compound & space group & case & theory & remark & result \\
\hline
initially bare monoclinic HfO2(-111), then modified (O replaced by 2 F: 0.8 per nm²) & - & recoil ejection of HfF from the surface, kick along the outward normal to the group HfF as a whole with ligands that it shared with its neighbours, which has 5 Hf-O, 1 Hf-F and 1 F-Hf bonds to the surface and whose Hf lies 1.23 Å below the highest atom, 1.31 nm² cell at 0 K & RPBE on r²SCAN geometries & not checked against measurements & ΔE for removal of neutral HfF to infinity (all atoms frozen) 19.09 eV \\
H-transfer step from adsorbed CH$_3$CH$_2$C to the Mo(110) surface, CH$_3$CH$_2$C* → CH$_3$CHC* + H* & - & - & harmonic transition-state theory on RPBE//rev-vdW-DF2 & - & log10 of the rate constant of the forward reaction in s⁻¹ at 200 °C 7.7; log10 of the rate constant of the forward reaction in s⁻¹ at 300 °C 8.5; log10 of the rate constant of the forward reaction in s⁻¹ at 400 °C 9.1; lg(k$_{rev}$/s⁻¹) at 300 °C, site-normalised, unit coverages 7.9 \\
hexagonal molybdenum ditelluride & - & Zn at an interstitial site, μ$_i$ = μ$_i$(pure element) for every species & r²SCAN+rVV10 with HSE06 band edges & a lower state may be missing; not checked against measurements & defect formation energy at mid-gap 1.34 eV; equilibrium charge state for a mid-gap Fermi level 1 e \\
anatase (titanium dioxide) & - & Co at an interstitial site & DD-RSH-CAM & a lower state may be missing; this method missed its lab check on levels & spectral width of the emission at T = 300 K (h⁺ capture, initial q = +2) 0.79 eV \\
gas-phase dissociation Mo(NCMe) → Mo + MeCN & - & NCMe: acetonitrile & r²SCAN-D4//ωB97X-D3(BJ) & not checked against measurements & energy required to break the bond at T = 0 K 0.78 eV \\
gaseous AlBr3(OH2) & - & - & PBE0-D3(BJ) & - & μ 4.78 D; E$_{HOMO}$ -8.07 eV; calculated HOMO/LUMO gap, ΔE$_H$-L 6.67 eV; zero point energy 76.5 kJ mol⁻¹; absolute entropy at 298 K (standard state) 406 J/(mol K); harmonic IR peak position of the most intense band 548 cm-1 \\
the gas-phase ion-pair formation e⁻ + WOCl4(C2H4) → WCl4(C2H4)⁺ + O⁻ + e⁻ & - & - & PBE0-D3(BJ)//ωB97X-D3(BJ) & not checked against measurements & thermodynamic energy threshold E$_{thr}$ at 0 K 12.19 eV \\
atomic F adsorbed on bare AlN(10-10) & - & coverage 1.08 per nm² & r²SCAN+rVV10 & not checked against measurements & binding energy to the surface (negative if bound) -4.81 eV; E$_{ads}$ (vs. ½ F$_2$) -3.95 eV \\
Al substituting for Ti in a stack of orthorhombic Hf$_{0.5}$Zr$_{0.5}$O$_2$ sandwiched between TiN(111) electrodes & - & in the outermost electrode layer at interface 1, site coordinated by 3 N, 1 O and 1 Zr, areal density 6.3×10¹³ cm⁻² & LAK & one site in one model; includes another atom's leaving its site; unstable Bader basins & atoms-in-molecules (AIM) net charge on the aluminum atom 0.14 e \\
two-atom system of uncharged Rh and Hg in free space & - & lowest electronic state found, unrestricted calculation & scalar-relativistic r²SCAN & - & S² expectation value at an internuclear distance of 1.5 Å 0.77; S² expectation value at an internuclear distance of 1.6 Å 0.76; S² expectation value at an internuclear distance of 1.8 Å 0.75; S² expectation value at an internuclear distance of 2 Å 0.75; S² expectation value at an internuclear distance of 2.2 Å 0.93; S² expectation value at an internuclear distance of 2.4 Å 1.10 \\
ZrO$_2$ in the polar orthorhombic Pca2_1 structure with Al replacing 6.25% and Sc replacing 6.25% of the cations, charge-balanced by vacancies on 3.12% of the O sites & - & σ = 0, Zr$_{28}$Al$_2$Sc$_2$O$_{62}$ SQS (one configuration), homogeneous P reversal through P4_2/nmc & HSE06 on r²SCAN+rVV10 geometries & not checked against measurements; a more distorted form of the stress-free polar phase is lower; the tetragonal structure is distorted; the reversed state isn't stable & barrier for reaching the tetragonal structure 11.9 meV per formula unit \\
CH3CNCH adsorbed on Al/Ir-terminated IrAl(110) & - & - & rev-vdW-DF2 & - & nearest surface Ir distance from adsorbate C 1.99 Å; longest C-H bond length in the adsorbate 1.11 Å; longest C-N bond length in the adsorbate 1.34 Å; C-C bond length of the adsorbed species 1.51 Å \\
LiPtIn$_2$ & No. 225 & r2SCAN-relaxed structure & r²SCAN with spin–orbit coupling + Boltzmann transport with a constant mean free path & the same calculation in r2SCAN missed its lab check & ordinary Hall coefficient R$_0$ in the weak-field limit at 295 K (negative for electron-like carriers) 2.69 ×10⁻¹⁰ m³/C \\
amorphous Ga-Zn oxide (Ga:Zn = 5:1) & - & O atom (bonded to 3 Ga; 2.62 Å from the defect) at interstitial H (charge +1; as a hydroxyl; nearest metals Ga at 2.3 Å, Ga at 2.4 Å, Zn at 2.4 Å, Ga at 2.7 Å and Ga at 2.8 Å) & HSE06 on r²SCAN geometries & such values missed their lab check; a learned potential made the glass & ¹⁷O quadrupolar coupling constant C_Q 4.42 MHz \\
amorphous oxide with a metal composition of In:Ga:Zn = 3:2:1 & - & O atom (bonded to 2 In and 1 Ga; 3.38 Å from the defect) at an O vacancy (charge 0; the missing O was bonded to 2 In and 1 Ga; nearest metals In at 1.7 Å, In at 1.8 Å, Ga at 2.4 Å, In at 3.0 Å and Ga at 3.4 Å) & LAK on r²SCAN geometries & such values missed their lab check; a learned potential made the glass & ¹⁷O quadrupolar coupling constant C_Q 2.78 MHz \\
gas-phase reaction Al(dmamp)3 → Al(dmamp)2 + dmamp & - & dmamp: 1-dimethylamino-2-methyl-2-propoxo & PBE0-D3(BJ) & not checked against measurements & ΔH$_{diss}$(298 K) of the bond 469.2 kJ mol⁻¹; entropy change of the reaction at 298 K and 1 bar 227 J/(mol K) \\
a-In$_2$O$_3$ & - & O atom (of a hydroxyl; neighbours In at 2.18 Å (which has 6 O), In at 2.18 Å (5 O), In at 2.57 Å (6 O); H at 0.970 Å; 0.97 Å from the defect) at interstitial H (charge +1; as a hydroxyl; nearest metals In at 2.6 Å, In at 2.6 Å, In at 2.8 Å, In at 2.8 Å and In at 3.5 Å) & LAK with a full core hole on r²SCAN geometries & such values missed their lab check; a learned potential made the glass & chemical shift of the O K absorption edge onset vs. the same atom with the defect absent 2.39 eV; O K-edge absorption centroid shift relative to the same atom without the defect 0.65 eV \\
antipolar o-ZrO$_2$ (010) film (Pbca, freestanding, 6 cation layers thick) & - & orientation referred to a 10.1 Å × 5.3 Å × 5.1 Å cell, in-plane strain ε$_{xx}$ = ε$_{yy}$ = +3%, uncovered faces & r²SCAN+rVV10 & not checked against measurements; it may have no barrier to the lower form; only metastable & ⟨d$_M$–O⟩ for surface μ_2-O 1.97 Å; mean net Bader charge of surface O coordinated to 2 metal atoms -1.22 e; ⟨d$_M$–O⟩ for surface μ_3-O 2.12 Å; mean net Bader charge of surface O coordinated to 3 metal atoms -1.35 e; ⟨d$_M$–O⟩ for surface μ_4-O 2.22 Å; mean net Bader charge of surface O coordinated to 4 metal atoms -1.38 e \\
gas-phase reaction HfH(NMe2)3 → Hf(NMe2)3 + H & - & - & CCSD(T)//PBE0-D3(BJ) & not checked against measurements & ΔH$_{diss}$(298 K) of the bond 347.3 kJ mol⁻¹ \\
ZrCl$_4$(NH$_3$) → ZrCl$_3$(NH$_3$) + Cl (gas phase) & - & - & B2GP-PLYP-D3(BJ)//ωB97X-D3(BJ) & not checked against measurements & energy required to break the bond at T = 0 K 4.84 eV \\
bare Ru(0001) & - & (1-ethyl-1,4-cyclohexadiene)(ethylbenzene)ruthenium adsorbed on a full inhibitor layer of butanethiol (bound by BuSH → C4H9S* + ½ H2; 5.7 per nm²), less one molecule per cell,, 1.57 nm² cell & r²SCAN+rVV10 & not checked against measurements & adsorption energy of the intact molecule, negative when bound -0.81 eV \\
silver (Ag) & No. 225 & substitutional Zn on the Ag site at the (111) intrinsic stacking fault, ΔE = E(site) − E(bulk site) & RPBE on rescaled r²SCAN geometries (VASP) & not checked against measurements & site energy at 1.2 Å from the fault center (hexagonal stacking) -0.005 eV; E$_{seg}$ (cubic stacking, 3.6 Å from the fault midplane) 0.002 eV \\
Ge-substituted wurtzite Al$_{0.75}$Sc$_{0.25}$N (cation-site fraction 6.25%) with compensating cation vacancies (cation-site fraction 2.08%) & - & zero stress, single Al$_{32}$Sc$_{12}$Ge$_3$N$_{48}$ SQS, lowest-energy unconstrained switching path found, 48 f.u. reversed & HSE06 on r²SCAN+rVV10 geometries & not checked against measurements & ferroelectric switching barrier 71.7 meV per formula unit \\
gas-phase TS for WCl$_5$ + Si(NH$_2$)$_4$ → W(NHSi(NH$_2$)$_3$)Cl$_4$ + HCl & - & doublet path, step 1 of 2; second reactant: a molecular model of an amino group; surface modeled: silicon nitride & ωB97X-V & another of the model's groups binds in the highest saddle, which may lie too low & d(H–Cl) for the bond formed by the reaction 2.09 Å; Mayer bond order of the new H–Cl bond made by the reaction 0.19 \\
amorphous Si3N4 with 4.3 NH2 and 4.3 NH per nm² & - & reaction N-H* + Ru(cymene)(chd) → N-Ru(cymene)(chd·H)* (Ru(cymene)(chd) = (1,3-cyclohexadiene)(p-cymene)ruthenium) at a full inhibitor layer of acetic acid (bound by AcOH + NH2* → C2H3O2* + NH3; 4.3 per nm²), 1.16 nm² cell & r²SCAN+rVV10 & a spectator ligand has slipped on or left its metal; one patch of a glass that a learned potential made; the slab has a lower form & r‡(H–C) for the reacting atoms 1.74 Å; r‡(Ru–N) for the reacting atoms 2.32 Å; r‡(N–H) for the reacting atoms 1.40 Å; r‡(Ru–C) for the reacting atoms 2.16 Å \\
gas-phase dissociative electron attachment e⁻ + Rh(acac)(CO) → Rh(CO)⁻ + acac & - & acac: acetylacetonato & PBE0-D3(BJ)//ωB97X-D3(BJ) & not checked against measurements & thermodynamic energy threshold E$_{thr}$ at 0 K 2.24 eV \\
lanthanum-doped wurtzite Al$_{0.75}$Sc$_{0.25}$N (8.33% of cation sites) & - & (0001) film, -1% biaxial strain, Al$_{32}$Sc$_{12}$La$_4$N$_{48}$ SQS cell, homogeneous polarization switching via the h-BN-like structure & r²SCAN+rVV10 & - & V‡ per cation site 22.04 Å3; transition-state c/a ratio 1.471; calculated energy gap (at the transition state) 1.8 eV \\
4H-silicon carbide & - & substitutional N on the C site paired with the C vacancy, ground-state structure at each charge state q & HSE06 hybrid DFT & its two charges lie on unlike sites or axes; not checked against measurements & (+1/0) charge transition level above the VBM at -1.5% hydrostatic volume change 1.870 eV; (+1/0) charge transition level above the VBM at +1.5% hydrostatic volume change 1.777 eV; thermodynamic transition level ε(+1/0) relative to the valence band maximum under -2% biaxial strain in the (001) plane 1.510 eV; thermodynamic transition level (+1/0) relative to the valence band maximum, uniaxial stress along [100] giving -1% strain, energetically preferred orientation 1.739 eV; thermodynamic transition level (+1/0) relative to the valence band maximum, uniaxial stress along [100] giving +1% strain, energetically preferred orientation 1.787 eV \\
La+W co-substituted Hf$_{0.5}$Zr$_{0.5}$O$_2$ with the tetragonal P42/nmc structure (cation-site fractions: 12.5% La, 6.25% W) & - & fully relaxed, single Hf$_{13}$Zr$_{13}$La$_4$W$_2$O$_{64}$ SQS & DFT-LDA & not checked against measurements; the tetragonal cell is distorted, and is tetragonal only on average & shortest lattice parameter of the pseudocubic cell 5.064 Å; intermediate pseudocubic lattice parameter 5.139 Å; pseudocubic long-axis length 5.251 Å \\
Hf$_2$Si$_2$O$_5$N$_2$ (amorphous) & - & reaction Hf-O + H2O → Hf-OH + H-O of one molecule with one Hf-O bond, one bond picked for low TS energy, r = 2.02 Å, attacked Hf coordination: 3 O + 2 N, leaving O coordination: 3 Hf (122°, 133° to the bond) & r²SCAN on r²SCAN+rVV10 geometries & barely checked against measurements; a learned potential made the glass; other bonds change too; probably about 0.2 eV too low, to judge by coupled cluster on molecules; the search is unsure in glasses with a metal; the attacked bond doesn't fully break & transition-state energy relative to the gas-phase molecule and pristine glass -0.72 eV; E$_{act}$ with respect to the molecule's most favorable state next to the bond 0.82 eV \\
CH2 adsorbed on bare Co(0001) & - & coverage 1.19 per nm², intact & r²SCAN+rVV10 & this method missed its lab check & binding energy to the surface (negative if bound) -3.97 eV \\
4-monolayer-thick WSe$_2$ film stacked AbA/BcB/AbA/BcB from bottom to top & - & site order bottom to top, uppercase = anion, symmetric double-gate doping, T$_{el}$ = 300 K, fixed ions & r²SCAN+rVV10 & not checked against measurements & carrier density in layer 1 from the bottom normalized to the total of 3×10¹³ holes/cm² 0.19; carrier density in layer 2 from the bottom normalized to the total of 3×10¹³ holes/cm² 0.32; carrier density in layer 3 from the bottom normalized to the total of 3×10¹³ holes/cm² 0.28; carrier density in layer 4 from the bottom normalized to the total of 3×10¹³ holes/cm² 0.22; carrier density in layer 1 from the bottom normalized to the total of 1×10¹³ holes/cm² 0.12; carrier density in layer 2 from the bottom normalized to the total of 1×10¹³ holes/cm² 0.40 \\